First-principles data

[HSE] potassium aluminum phosphide K₃AlP₂ [Ibam]: theoretical band gap = 1.6 eV
[r²SCAN] SnSSe [I41md], +0.5% uniaxial strain along [110]: energy relative to the unstrained structure = 0.094 meV atom⁻¹, uniaxial stress σ (positive in tension) = 0.239 GPa
[HSE] Mg₂ScPd₂ intermetallic [C2/m], uniaxially strained by -0.8% along [001] (remark: without LO-TO splitting): highest optical phonon frequency at Γ = 276 cm⁻¹
[HSE06+D3(BJ)] Hf₄AsPTe₄ [C2/m]: N(E) within ~0.4 eV of EF = 0.270 states/eV per atom